Calculated properties

## reaction [Co(C3H4N2)2(H2O)4]²⁺ + C3H4N2 ⇌ [Co(C3H4N2)3(H2O)3]²⁺ + H2O in aqueous solution, ligand, in any protonation state: imidazole
r2SCAN-D4/SMD//B3LYP-D4 with 12 explicit outer waters results
remark: the same calculation in ωB97M-V/SMD missed its lab check; the method's mean absolute error on like measurements is 2.9 log units
log10 of the binding constant at 25 °C: 2.7

## N-decorated regular Si-Si bond near the SiO2/Si(001) interface, in the amorphous SiO2, 0.2 Å away from interface 2
HSE06 results
remark: one site in one model; its rebonding leaves an atom further out short of a bond; not checked against measurements
binding energy (positive if bound) relative to a free N atom (Fermi level at the CBM of Si): 5.12 eV

## cubic CdTe, Ta_{Cd} center, total magnetization (μB): 0 for q = +3, 1 for q = +2
r2SCAN results
remark: such values missed their lab check
relaxation energy (charge +3, from the geometry of charge +2): 0.22 eV
Huang Rhys factor (charge +3, from the geometry of charge +2): 18
effective phonon energy (charge +3, along the +3/+2 configuration coordinate): 12 meV
relaxation energy (charge +2, from the geometry of charge +3): 0.25 eV
Huang Rhys factor (charge +2, from the geometry of charge +3): 18
effective phonon energy (charge +2, along the +3/+2 configuration coordinate): 13 meV

## Si(100)-(2×1) with two F atoms per dimer, one at each end, Si atom (in H2ISi; bonded to 2 H and I, and to F of the surface) of reacted SiH2I2 (split into FH2ISi (with F from the slab, with no bond to the surface) and I (on Si)), θ = 0.85 nm⁻²
r2SCAN on r2SCAN+rVV10 geometries results
remark: other products may be lower
Bader charge of Si (ground state): 2.68 e
Bader charge of Si (with the core hole, counting its charge): 1.84 e
adsorbate's gain of Bader electrons with the core hole (which overstates the charge transfer): 0.24

## rutile GeO2 (P42/mnm), N on O's site next to interstitial H, charge +1, Cs symmetry, local vibrational mode: the 3rd highest of 3, a bend or wag of H across its bond to O
RPBE at r2SCAN's lattice results
harmonic wavenumber: 940 cm-1

## amorphous gallium-zinc oxide (5:1 Ga:Zn), Ga atom (bonded to 4 O; 3.12 Å from the defect) (the lower in coupling of 2 such) at an O vacancy holding one H (charge -1; as H on metal; the missing O was bonded to 2 Ga and 1 Zn; nearest metals Ga at 1.6 Å, Ga at 1.6 Å, Zn at 2.3 Å, Ga at 2.9 Å and Ga at 3.1 Å)
LAK on r2SCAN geometries results
remark: such values missed their lab check; a learned potential made the glass; metals trap two of the electrons
quadrupole coupling C_Q of ⁷¹Ga: -10.5 MHz

## Al2O3 on In0.5Ga0.5As(110), As dangling bond (backed by two Ga and one In) with added F (charge 0; 0.3 Å into the amorphous Al2O3 from the interface; nearest its centre are As at 1.8 Å, F at 1.8 Å and Ga at 2.3 Å) in a stack
PBEsol on HSE06 geometries results
remark: atoms' shifts narrowly missed their lab check; one small model of the interface; the alloy is an ordered stand-in; the passivant doesn't stay bonded at the defect; the defect has rebonded away from its first site
initial-state O 1s binding-energy shift caused by the defect (one atom 3.2 Å from the defect's centre, the higher in value of 2 sorts there): -0.50 eV
initial-state Al 2p binding-energy shift caused by the defect (one atom 3.3 Å from the defect's centre): -0.23 eV
initial-state O 1s binding-energy shift caused by the defect (one atom 3.5 Å from the defect's centre): -0.72 eV
initial-state O 1s binding-energy shift caused by the defect (one atom 3.7 Å from the defect's centre): -0.21 eV
initial-state As 3d binding-energy shift caused by the defect (one atom 3.9 Å from the defect's centre): 0.63 eV
initial-state In 3d binding-energy shift caused by the defect (one atom 4.0 Å from the defect's centre): 0.07 eV

## dimerized Ge(100) (2×1) fully covered by OH/H pairs, one per dimer, with the OH groups in line along one side of the row, Hf atom (in C8H25HfN4; bonded to 4 N, and to 2 O of the surface) of reacted Hf(NMe2)4 (turned into C8H26HfN4O (with H2O from the slab, on Ge and O)), θ = 0.78 nm⁻²
r2SCAN on r2SCAN+rVV10 geometries results
remark: other products may be lower
Bader charge of Hf (ground state): 2.51 e
Bader charge of Hf (with the core hole, counting its charge): 2.54 e
adsorbate's gain of Bader electrons with the core hole (which overstates the charge transfer): 0.36

## rhombohedral LaAlO3 (R-3c), Si on Al's site next to a vacancy of O, in its lowest form at each charge
r2SCAN results
remark: rough, as the host's stress is far from linear; the pair may not be bound; not checked against measurements
relaxation volume (charge +3, Fermi level at the valence band top): -1.0 Å³
relaxation volume (charge +3, Fermi level at the conduction band bottom): -3.9 Å³
slope of the formation energy with tensile biaxial strain in the (001) plane (charge +3, Fermi level at the valence band top): 49 meV/%
slope of the formation energy with tensile strain under uniaxial stress along [100] (charge +3, Fermi level at the valence band top, minimum over orientations): -6 meV/%
slope of the formation energy with tensile strain under uniaxial stress along [100] (charge +3, Fermi level at the valence band top, maximum over orientations): 20 meV/%

## surface reaction WF6_ad → WF5_ad + F_ad on Si-terminated WSi2(112) (tetragonal phase) in the presence of 18.5 coadsorbed W per nm², slab area 1.24 × 10⁻¹⁴ cm² per cell
harmonic transition-state theory on RPBE//rev-vdW-DF2 results
remark: an adsorbed state may be short-lived; it may split as it lands; the layer is metastable; only an estimate, as no saddle converged; may be too fast, as any rise to the separated fragments isn't counted
log10 of the forward rate constant in s⁻¹ (200 °C): 12.7
log10 of the forward rate constant in s⁻¹ (300 °C): 12.7
log10 of the forward rate constant in s⁻¹ (400 °C): 12.7

## amorphous SiO2 surface model (OH coverage = 4.1 nm⁻²), band of the C-C stretch of CH bonded to two C and Ru (mixed with the bend of CH bonded to two C and Ru; 3 modes per cell) at the reacting site before the step O-H* + O-Ru(EtCp)* → (O)2Ru* + EtCpH (earlier: Ru(EtCp)(dmpd) binds at O-H and loses dmpd as Hdmpd; dmpd = 2,4-dimethylpentadienyl), computational cell 1.5 nm² in area
rev-vdW-DF2 results
remark: such values missed their lab check in r2SCAN+rVV10; one small patch, and a learned potential made the glass
harmonic wavenumber (intensity-weighted mean): 1362 cm-1

## ordered In0.5Al0.5P (P-4m2, no. 115), Gd_{Al} center
r2SCAN with HSE06 band edges results
only stable charge: 0.00 e

## cubic O3SrTi (Pm-3m, no. 221), Se_{O} center
DD-RSH-CAM results
transition level above valence band (+4/+2): 2.07 eV
transition level below conduction band (+4/+2): 2.20 eV
transition level above valence band (+2/0): 2.13 eV
transition level below conduction band (+2/0): 2.14 eV

## gaseous Pt(CO)3(NH3), name: amminetricarbonylplatinum
binary-encounter-Bethe (BEB) theory on G0W0 levels//ωB97X-D3(BJ) results
remark: not checked against measurements
total electron-impact ionization cross section at 70 eV: 19.7 Å²
total electron-impact ionization cross section at 100 eV: 19.7 Å²
total electron-impact ionization cross section at 200 eV: 16.3 Å²
total electron-impact ionization cross section at 500 eV: 9.94 Å²
total electron-impact ionization cross section at 1000 eV: 6.12 Å²

## BMo (I41/amd, no. 141)
r2SCAN with spin–orbit coupling + Boltzmann transport results
remark: the same calculation in r2SCAN missed its lab check
phonon-limited resistivity at 295 K (along a): 12.4 μΩ cm
phonon-limited resistivity at 295 K (along c): 16.7 μΩ cm
phonon-limited resistivity at 295 K (averaged over directions): 13.6 μΩ cm

## transition state of the gas-phase reaction MoO2(acac)2 + SiH(NH2)3 → MoH(O)2(acac) + Si(NH2)3(OC(CH3)(CHC(O)(CH3))), singlet path; second reactant: a molecular model of a hydride on nitride; surface modeled: silicon nitride; acac: acetylacetonate
ωB97X-V results
Si-O distance (forming bond): 2.14 Å
Si-O Mayer bond order (forming bond): 0.33

## initially clean Al(111) with 3.6 Br atoms added per nm², recoil ejection of AlBr from the surface, 2.862 eV center-of-mass recoil of AlBr along the outward normal, with its Al atom 2.35 Å below the highest atom and 6 Al-Al bonds to the substrate, cell area 0.83 nm², T = 0 K, one trajectory
r2SCAN molecular dynamics results
magnetic moment within the AlBr's atomic spheres (at 23.44 fs): 0.00 μB
magnetic moment within the AlBr's atomic spheres (at 46.82 fs): 0.00 μB
magnetic moment within the AlBr's atomic spheres (at 74.09 fs): 0.00 μB
magnetic moment within the AlBr's atomic spheres (at 105.25 fs): 0.00 μB
magnetic moment within the AlBr's atomic spheres (at 152 fs): 0.00 μB
magnetic moment within the AlBr's atomic spheres (at 222.13 fs): 0.00 μB

## monoclinic HfO2, Y_{Hf}-Nb_{Hf} complex, lowest-energy structure taken separately for each charge
HSEsol results
remark: the supercell may bias an open shell's anisotropy; not checked against measurements
lowest principal value of the elastic dipole (positive if it expands the crystal) (charge -1, Fermi level at the valence band top): 5.1 eV
middle principal value of the elastic dipole (positive if it expands the crystal) (charge -1, Fermi level at the valence band top): 6.2 eV
highest principal value of the elastic dipole (positive if it expands the crystal) (charge -1, Fermi level at the valence band top): 10.7 eV

## Ir(111) surface with a 1/4 ML (2×2) oxygen overlayer in fcc hollow sites, O atom (bonded to H and C, and to Ir of the surface; donating an H bond to O) of intact adsorbed tBuOH, θ = 0.98 nm⁻²
r2SCAN ΔSCF on r2SCAN+rVV10 geometries results
remark: its lab check passed, but had no case like this
core-level O 1s binding energy (from the Fermi level, calibrated to one measured line): 532.26 eV

## tellurium-doped In2O3 (Ia-3) containing 9.5×10²⁰ cm⁻³ of substitutional Te_In (3.12% of that sublattice), neutral dopant in a periodic supercell, site coordinated by 6 O, undoped r2SCAN lattice parameters, site symmetry 3, without SOC
TASK on r2SCAN geometries results
remark: not checked against measurements; another form is close in energy, and other methods may prefer it
Fermi level above the conduction band edge (undoped host with as many electrons in jellium): 1.119 eV

## ordered In0.25Al0.75P (P-43m, no. 215), C_{i} center, ordered alloy
HSE06 results
remark: a lower state may be missing; this method missed its lab check on levels
emission width at 300 K (hole capture at charge 0): 0.26 eV

## wurtzite AlN with Mg on 25% of the cation sites and Hf on 25% of the cation sites, with the dopants filling adjacent basal planes in turn, stress-free, Al24Mg12Hf12N48 cell
r2SCAN+rVV10 results
volume per cation site: 24.12 Å³
c/a ratio: 1.602
mean internal parameter u: 0.3812

## β-N4Si3, Se_{N} center, charge -2, spin 1/2, on the N site with 3 Si at a mean 1.74 Å, about C1 symmetry, nucleus: Si with 4 N at 1.69 to 1.75 Å, 5.53 Å from the atom with the most spin
DD-PBE0 on HSE06 geometries results
remark: this charge is never the stable one; the isotropic part lacks core polarization
isotropic ²⁹Si hyperfine coupling a: -19.3 MHz
axial ²⁹Si hyperfine coupling b (A∥ = a + 2b): -1.01 MHz

## oxygen vacancy (V_O) close to the interface between amorphous La2O3 and amorphous HfO2, site in the amorphous HfO2 film, 3.2 Å off interface 1, CN = 4 (Hf), electron chemical potential at the a-La2O3 VBM, with respect to O2 molecules
HISS results
remark: one site in one model; not checked against measurements
formation energy (charge +1): 2.58 eV
formation energy (charge 0): 6.46 eV

## heavily selenium-doped GaP (F-43m, 1.5×10²¹ dopant atoms/cm³ on 6.25% of the phosphorus sites), periodic charge-neutral doping, pristine r2SCAN lattice constants, SOC not included
LAK on r2SCAN geometries results
remark: not checked against measurements
dopant scattering potential for electrons (rms matrix element times cell volume, between states 1.15 Å⁻¹ apart and 0.03 eV from the band edge): 82 eV Å³

## amorphous In-Ga-Zn oxide (In:Ga:Zn = 3:2:1), O atom (bonded to 3 In and 1 Ga; 2.51 Å from the defect) at an O vacancy holding one H (charge +1; as H on metal; the missing O was bonded to 2 In, 1 Ga and 1 Zn; nearest metals Ga at 1.8 Å, Zn at 2.1 Å, In at 2.2 Å, In at 2.5 Å and In at 3.4 Å)
r2SCAN results
remark: not checked against measurements; a learned potential made the glass; without the cell's charged background, about 0.2 eV higher per unit of positive charge; with the core hole its sign may differ
initial-state O 1s binding-energy shift (relative to its element's mean in the defect-free film): 0.15 eV
initial-state O 1s binding-energy shift (relative to the same atom without the defect): 0.23 eV

## AlNTi2 (P63/mmc, no. 194), vacancy-mediated vanadium diffusion, substitutional on the Al site, paired with V_Al
optB86b-vdW on r2SCAN geometries results
remark: not checked against measurements
solute-vacancy binding energy (positive if they attract): -0.01 eV

## a (001) superlattice of perovskite SrTiO3 and CaTiO3, 1 and 3 cation planes in turn, stress-free, space group Pmc21
PBEsol results
remark: not checked against measurements
lowest zone-center optical phonon (80-atom cell, no LO-TO splitting): 67 cm-1
highest zone-center optical phonon (80-atom cell, no LO-TO splitting): 810 cm-1

## surface reaction Si2H6* → SiH3SiH2* + H* on silicon-terminated TaSi2(10-12) precovered with 7.9 CH3/nm², slab area 1.53 × 10⁻¹⁴ cm² per cell
RPBE//rev-vdW-DF2 results
remark: not checked against measurements; the surface itself rearranges; an adsorbed state may be short-lived; it may split as it lands; the layer rearranges into a higher form than its reference, and a lower one may exist; the layer has a lower arrangement that the search missed
reaction energy (each species adsorbed separately): -0.14 eV

## cleavage of adsorbed RuCl4 to adsorbed RuCl3 plus adsorbed Cl on Ru/Si-terminated CsCl-type RuSi(110) precovered to 16.5 Ru per nm², slab area 0.97 × 10⁻¹⁴ cm² per cell
rev-vdW-DF2 results
remark: the program warned about an electronic state
Ru-Cl distance in the transition state (breaking bond): 3.20 Å
magnitude of the transition state's imaginary frequency (rigid slab): 37 cm-1
net Bader charge on the adsorbate in the transition state: -1.30 e
zero-point correction to the forward barrier: -0.01 eV

## NV2 (P-31m, no. 162), Pd dissolved, chemical potentials bounded by the elemental phases or spontaneous vacancy formation, competing compounds not considered
r2SCAN results
remark: this method missed its lab check
equilibrium activation energy of diffusion by V vacancies, from its most stable site (V-rich): 5.05 eV
equilibrium activation energy of diffusion by V vacancies, from its most stable site (N-rich): 3.41 eV

## uncovered (111) face of CoSi2 with a terminal silicon–cobalt–silicon trilayer, Ru atom (bonded to 4 O, and to Co of the surface) of intact adsorbed RuO4, θ = 0.91 nm⁻²
r2SCAN ΔSCF on r2SCAN+rVV10 geometries results
remark: not checked against measurements; partly dissociated, with a bond stretched by over 18%; may be in another magnetic state; at best metastable, as a reacted form is lower; a bond of the surface opens; less sure for a transition metal in a compound
core-level Ru 3d5/2 binding-energy shift (relative to Ru bonded to 4 O in gaseous RuO4, after adding the adsorbate-free surface's work function): -10.32 eV
initial-state part of the Ru 3d5/2 shift (relative to Ru bonded to 4 O in gaseous RuO4, after adding the adsorbate-free surface's work function): -5.58 eV
final-state (screening) part of the Ru 3d5/2 shift (relative to Ru bonded to 4 O in gaseous RuO4, after adding the adsorbate-free surface's work function): -4.74 eV